Calculated properties

the reaction MoH2Cp2* + O* → MoH2(cyclo[CCHCHCHCH])(Cp)* + OH* on Mo(110) precovered with 6.8 O per nm² (slab area 1.75 × 10⁻¹⁴ cm² per cell) was studied in harmonic transition-state theory on r2SCAN+rVV10//rev-vdW-DF2 (remark: the same calculation in rev-vdW-DF2 missed its lab check on clean surfaces' barriers; an adsorbate's ring lies on the surface, and has nearly left its metal; may be too fast, as any rise to the separated fragments isn't counted), where its log₁₀(k_1/s⁻¹), forward step, per site with θ = 1 for each adsorbed reactant, T = 200 °C equals -3.5, its log₁₀(k_1/s⁻¹), forward step, per site with θ = 1 for each adsorbed reactant, T = 300 °C equals -0.6 and its log₁₀(k_1/s⁻¹), forward step, per site with θ = 1 for each adsorbed reactant, T = 400 °C equals 1.5. Within harmonic transition-state theory on rev-vdW-DF2, the reaction TiCpCl3* → TiCpCl2* + Cl* on Al-terminated Al3Ti(110) precovered with 17.1 H per nm² (slab area 1.4 × 10⁻¹⁴ cm² per cell) (remark: this method missed its lab check on clean surfaces' barriers; the layer rearranges into a higher form than its reference, and a lower one may exist; the search may have missed a lower arrangement of the layer; may be too fast, as any rise to the separated fragments isn't counted) is found to have a base-10 logarithm of the forward reaction rate constant in s⁻¹ at 200 °C of 10.4, a base-10 logarithm of the forward reaction rate constant in s⁻¹ at 300 °C of 10.8 and a base-10 logarithm of the forward reaction rate constant in s⁻¹ at 400 °C of 11.1. acetylacetonate release Rh(C₂H₄)₂(acac)* → Rh(C₂H₄)₂* + acac* on rhodium (100) (acac: acetylacetonate) was studied in harmonic transition-state theory on r2SCAN+rVV10//rev-vdW-DF2 (remark: the same calculation in rev-vdW-DF2 missed its lab check on barriers; DFT didn't follow the whole path), where its base-10 logarithm of the forward reaction rate constant in s⁻¹ at 200 °C equals 4.6, its base-10 logarithm of the forward reaction rate constant in s⁻¹ at 300 °C equals 6.3, its base-10 logarithm of the forward reaction rate constant in s⁻¹ at 400 °C equals 7.4, its log10(k_rev/s⁻¹) at 300 °C, per site at unit coverages equals -2.1 and its log10 of the reactive sticking probability at 300 °C equals 0.0. Within harmonic transition-state theory on optB88-vdW//rev-vdW-DF2, the reaction Ru(chd)(CO)3* → Ru(chd)(CO)2* + CO* on Ru(0001) precovered with 3.8 CO per nm² (1.59 nm² cell, chd: 1,3-cyclohexadiene) (remark: the same calculation in rev-vdW-DF2 missed its lab check on clean surfaces' barriers; may be too fast, as any rise to the separated fragments isn't counted) is found to have a base-10 logarithm of the forward reaction rate constant in s⁻¹ at 200 °C of 12.9, a base-10 logarithm of the forward reaction rate constant in s⁻¹ at 300 °C of 13.0, a base-10 logarithm of the forward reaction rate constant in s⁻¹ at 400 °C of 13.1 and a log10 of the reactive sticking probability at 300 °C, assuming no blocking by the layer of 0.0. the elementary step CH₂CC(O)O* + * → CHCC(O)O* + H* on Ir(100) was studied in harmonic transition-state theory on RPBE//rev-vdW-DF2, where its base-10 logarithm of the forward reaction rate constant in s⁻¹ at 200 °C equals 8.9, its base-10 logarithm of the forward reaction rate constant in s⁻¹ at 300 °C equals 9.7, its base-10 logarithm of the forward reaction rate constant in s⁻¹ at 400 °C equals 10.2 and its log10(k_rev/s⁻¹) at 300 °C, per site at unit coverages equals 7.1. the reaction Ti(CH3)2(NH3)Cp2* → Ti(CH3)(NH3)Cp2* + CH3* on N/Ti-terminated TiN(100) was studied in harmonic transition-state theory on optB88-vdW//rev-vdW-DF2 (remark: the same calculation in rev-vdW-DF2 missed its lab check on barriers), where its base-10 logarithm of the forward reaction rate constant in s⁻¹ at 200 °C equals 7.5, its base-10 logarithm of the forward reaction rate constant in s⁻¹ at 300 °C equals 8.6, its base-10 logarithm of the forward reaction rate constant in s⁻¹ at 400 °C equals 9.3 and its log10(k_rev/s⁻¹) at 300 °C, per site at unit coverages equals 6.2. Al(acac)(CH₃)(a) → Al(acac)(a) + CH₃(a) at Pt(111) (acac: acetylacetonate) was studied in harmonic transition-state theory on optB88-vdW//rev-vdW-DF2 (remark: the same calculation in rev-vdW-DF2 missed its lab check on barriers), where its base-10 logarithm of the forward reaction rate constant in s⁻¹ at 200 °C equals 11.8, its base-10 logarithm of the forward reaction rate constant in s⁻¹ at 300 °C equals 12.0, its base-10 logarithm of the forward reaction rate constant in s⁻¹ at 400 °C equals 12.1 and its log10(k_rev/s⁻¹) at 300 °C, per site at unit coverages equals 8.1. the reaction Ni(CO)4* → Ni(CO)3* + CO* on Ni-terminated δ-Ni2Si(100) (axes b < a < c) precovered with 13.4 Si per nm² (slab area 1.05 × 10⁻¹⁴ cm² per cell) was studied in harmonic transition-state theory on r2SCAN+rVV10//rev-vdW-DF2 (remark: the same calculation in rev-vdW-DF2 missed its lab check on clean surfaces' barriers; the surface itself rearranges; may be too fast, as any rise to the separated fragments isn't counted), where its base-10 logarithm of the forward reaction rate constant in s⁻¹ at 200 °C equals 6.3, its base-10 logarithm of the forward reaction rate constant in s⁻¹ at 300 °C equals 7.4 and its base-10 logarithm of the forward reaction rate constant in s⁻¹ at 400 °C equals 8.2. Within harmonic transition-state theory on rev-vdW-DF2, the reaction Ti(CH3CH(CH3)O)* → Ti(CH3C(CH3)O)* + H* on Si/Ti-terminated Ti5Si3(0001) (remark: this method missed its lab check on barriers; the program warned about an electronic state) is found to have a base-10 logarithm of the forward reaction rate constant in s⁻¹ at 200 °C of 10.6, a base-10 logarithm of the forward reaction rate constant in s⁻¹ at 300 °C of 11.0, a base-10 logarithm of the forward reaction rate constant in s⁻¹ at 400 °C of 11.3 and a log10(k_rev/s⁻¹) at 300 °C, per site at unit coverages of 1.2. Within harmonic transition-state theory on rev-vdW-DF2, the reaction Al(C₂H₅)₃Cl* + Cu* → Al(C₂H₅)₂Cl* + Cu(C₂H₅)* on Al/Cu-terminated θ-CuAl₂(101) (remark: this method missed its lab check on barriers; only an estimate, as no saddle converged) is found to have a log₁₀(k_1/s⁻¹), forward step, per site with θ = 1 for each adsorbed reactant, T = 200 °C of 9.2, a log₁₀(k_1/s⁻¹), forward step, per site with θ = 1 for each adsorbed reactant, T = 300 °C of 9.7, a log₁₀(k_1/s⁻¹), forward step, per site with θ = 1 for each adsorbed reactant, T = 400 °C of 9.9 and a log10(k_rev/s⁻¹) at 300 °C, per site at unit coverages of 4.7. the reaction Ni(tmeda)Cl* + Al(CH3)3Cl* → Ni(tmeda)(CH3)Cl* + Al(CH3)2Cl* on Al/Ni-terminated NiAl(110) (tmeda: tetramethylethylenediamine) was studied in harmonic transition-state theory on r2SCAN+rVV10//rev-vdW-DF2 (remark: the same calculation in rev-vdW-DF2 missed its lab check on barriers; a lower minimum lies just before the saddle; only an estimate, as no saddle converged; further bonds break past the saddle), where its log₁₀(k_1/s⁻¹), forward step, per site with θ = 1 for each adsorbed reactant, T = 200 °C equals 2.8, its log₁₀(k_1/s⁻¹), forward step, per site with θ = 1 for each adsorbed reactant, T = 300 °C equals 4.5 and its log₁₀(k_1/s⁻¹), forward step, per site with θ = 1 for each adsorbed reactant, T = 400 °C equals 5.7. Within harmonic transition-state theory on RPBE//rev-vdW-DF2, Al(CH₂CHCH₂)(C₂H₅)* → Al(CH₂CHCH₂)* + C₂H₅* on Al-terminated Ni₂Al₃(101̄1) (remark: the saddle has no imaginary mode on a rigid slab; the barrier may be too low, as DFT didn't follow the whole path) is found to have a base-10 logarithm of the forward reaction rate constant in s⁻¹ at 200 °C of 5.7, a base-10 logarithm of the forward reaction rate constant in s⁻¹ at 300 °C of 7.2, a base-10 logarithm of the forward reaction rate constant in s⁻¹ at 400 °C of 8.2 and a log10(k_rev/s⁻¹) at 300 °C, per site at unit coverages of 5.3. Within harmonic transition-state theory on rev-vdW-DF2, the reaction CHCNH* → CHCN* + H* on Co/Si-terminated CoSi2(110) (remark: this method missed its lab check on barriers) is found to have a base-10 logarithm of the forward reaction rate constant in s⁻¹ at 200 °C of 5.3, a base-10 logarithm of the forward reaction rate constant in s⁻¹ at 300 °C of 6.7, a base-10 logarithm of the forward reaction rate constant in s⁻¹ at 400 °C of 7.7 and a log10(k_rev/s⁻¹) at 300 °C, per site at unit coverages of 5.2. Within harmonic transition-state theory on RPBE//rev-vdW-DF2, the reaction Mo(N(CH3)2)4* + H* → Mo(N(CH3)2)3* + HN(CH3)2* on Si-terminated Mo5Si3(110) (remark: a lower path, on which other bonds change too, may exist; a much lower path may exist) is found to have a log₁₀(k_1/s⁻¹), forward step, per site with θ = 1 for each adsorbed reactant, T = 200 °C of -20.5, a log₁₀(k_1/s⁻¹), forward step, per site with θ = 1 for each adsorbed reactant, T = 300 °C of -15.1, a log₁₀(k_1/s⁻¹), forward step, per site with θ = 1 for each adsorbed reactant, T = 400 °C of -11.3 and a log10(k_rev/s⁻¹) at 300 °C, per site at unit coverages of -16.1. the reaction Hf(NH3)(Cp)* → Hf(NH3)* + (Cp)* on Hf/N-terminated HfN(100) was studied in harmonic transition-state theory on r2SCAN+rVV10//rev-vdW-DF2 (remark: the same calculation in rev-vdW-DF2 missed its lab check on barriers; only an estimate, as no saddle converged), where its base-10 logarithm of the forward reaction rate constant in s⁻¹ at 200 °C equals -5.3, its base-10 logarithm of the forward reaction rate constant in s⁻¹ at 300 °C equals -2.0, its base-10 logarithm of the forward reaction rate constant in s⁻¹ at 400 °C equals 0.3 and its log10(k_rev/s⁻¹) at 300 °C, per site at unit coverages equals 1.9. dissociation of adsorbed Si₂Cl₆ into SiCl₂SiCl₃* and Cl* on Si-terminated NiSi₂(111) bearing 5.2 CO per nm² (slab area 1.15 × 10⁻¹⁴ cm² per cell) was studied in harmonic transition-state theory on RPBE//rev-vdW-DF2 (remark: the surface itself rearranges; may be too fast, as any rise to the separated fragments isn't counted; the reactant is unbound in this method, so this means little), where its base-10 logarithm of the forward reaction rate constant in s⁻¹ at 200 °C equals -8.7, its base-10 logarithm of the forward reaction rate constant in s⁻¹ at 300 °C equals -5.1 and its base-10 logarithm of the forward reaction rate constant in s⁻¹ at 400 °C equals -2.6.